Simulation summary

Task: estimate the r2SCAN result for triclinic Ca₁₀AlTi₈NbSi₁₀O₅₀ (P-1).
Answer: magnetization M 0.00 μB/atom

Task: estimate the r2SCAN result for cubic NaBa₂OsO₆ (Fm-3m).
Answer: magnetization M 0.10 μB/atom
Experimentally, NaBa2OsO6 (Fm-3m) has a saturation moment per atom of 0.02 μB (double perovskite).

Q: What does r2SCAN give for trigonal SnSb₂Te₃ (P-3m1)?
A: The magnetization M is 0.00 μB/atom.

Q: What does HSE06 give for triclinic Ca₇CrV₈O₁₆ (P1)?
A: The magnetization M is 0.00 μB/atom.

Task: estimate the r2SCAN result for tetragonal RuBe₃Cd₄Sn₈P₁₆ (I-4).
Answer: magnetization M 0.00 μB/atom

Task: estimate the r2SCAN result for Y5Os2O12 (C2/m).
Answer: magnetization M 0.00 μB/atom

Task: estimate the r2SCAN result for CrOF (Pmmn).
Answer: magnetization M 0.00 μB/atom

Task: estimate the r2SCAN result for Ti3NbC (C2/m).
Answer: magnetization M 0.00 μB/atom

Task: estimate the r²SCAN+U result for monoclinic Li₄Fe₃Cr₃Nb₂O₁₆ (Cm) (remark: the magnetic order is undecided).
Answer: magnetization M 0.29 μB/atom

Q: What does r²SCAN+rVV10 give for NaGa2Ge2 (Imm2)?
A: The magnetization M is 0.00 μB/atom.

Task: estimate the r2SCAN result for orthorhombic Ba₃Ni (Cmmm).
Answer: magnetization M 0.00 μB/atom

Q: What does r²SCAN+rVV10 give for monoclinic SrAs₂O₄ (C2/m)?
A: The magnetization M is 0.00 μB/atom.

Task: estimate the r2SCAN result for Fe2CoAl (F-43m).
Answer: magnetization M 1.54 μB/atom

Task: estimate the r2SCAN result for orthorhombic SrAu₂As₄ (Fddd).
Answer: magnetization M 0.00 μB/atom

Q: What does PBEsol give for gold (Au)?
A: The magnetization M is 0.00 μB/atom.

Q: What does r2SCAN give for orthorhombic Sc₁₅Mo₈ReO₄₈ (Fmm2) (remark: the magnetic order is undecided)?
A: The magnetization M is 0.06 μB/atom.